{"compound": "bare Co(0001)", "system": "C atom (bonded to 3 H and C; 3.8 Å above the adsorbate-free surface's top heavy atom) of intact adsorbed AlEt3, coverage 1.19 per nm²", "method": "r2SCAN ΔSCF on r2SCAN+rVV10 geometries", "remark": "its lab check passed, but had no case like this; partly dissociated, with a bond stretched by over 18%; at best metastable, as a reacted form is lower; the hole is probably overscreened in this small cell", "C 1s core-level binding energy relative to EF (calibrated against one experimental peak) [eV]": 284.42}
{"compound": "diamond (111) capped by a monolayer of H, one on each top C", "system": "surface C atom (bonded to 3 C, and to Hf of the adsorbate; 0.1 Å above the adsorbate-free surface's top heavy atom) beside the adsorbed product of the step C-H* + HfCl4 → C-HfCl3* + HCl, surface coverage 1.14 nm⁻²", "method": "r2SCAN ΔSCF on r2SCAN+rVV10 geometries", "remark": "its lab check passed, but had no case like this; the product may have lower forms", "C 1s binding energy (referenced to the vacuum level of the adsorbate-free surface, calibrated to one measured line) [eV]": 287.39, "ΔEB(C 1s) relative to the substrate line [eV]": -0.81, "C 1s XPS shift due to initial-state effects, measured from the substrate's own peak [eV]": -0.55, "relaxation contribution to the C 1s chemical shift with respect to the substrate peak [eV]": -0.26}
{"compound": "clean m-HfO2(-111)", "system": "C atom (in C3H5O2; bonded to 3 H and C) of reacted EtCOOH (split into C3H5O2 (on Hf) and H (on O)), surface coverage 0.76 nm⁻²", "method": "r2SCAN ΔSCF on r2SCAN+rVV10 geometries", "remark": "its lab check passed, but had no case like this; other products may be lower", "C 1s binding energy (referenced to the vacuum level of the adsorbate-free surface, calibrated to one measured line) [eV]": 290.18}
{"compound": "bare (0001) β-Si3N4", "system": "C atom (in C5HF6O2; bonded to O and 2 C, and to N of the surface; one of 2 alike) of reacted hexafluoroacetylacetone (enol) (split into C5HF6O2 (on N and Si) and H (on N)), surface coverage 0.67 nm⁻²", "method": "HSE06 ΔSCF on r2SCAN+rVV10 geometries", "remark": "its lab check passed, but had no case like this; the surface is metastable, as it has a lower form; other products may be lower", "C 1s binding energy (referenced to the vacuum level of the adsorbate-free surface, calibrated to one measured line) [eV]": 293.85}